{"formula": "V4MoRh5", "sg": "No. 123", "xc": "r²SCAN", "mean Bader charge on vanadium atoms [e]": 1.06, "mean Bader charge on molybdenum atoms [e]": 0.67, "mean Bader charge on rhodium atoms [e]": -0.98}